Within harmonic transition-state theory on RPBE//rev-vdW-DF2, the reaction CH3NH* → CH3N* + H* on Ru(10-15) is found to have a base-10 logarithm of the forward reaction rate constant in s⁻¹ at 200 °C of 3.5, a base-10 logarithm of the forward reaction rate constant in s⁻¹ at 300 °C of 5.2, a base-10 logarithm of the forward reaction rate constant in s⁻¹ at 400 °C of 6.5 and a base-10 logarithm of the per-site reverse rate constant in s⁻¹ at 300 °C and unit coverages of 3.1.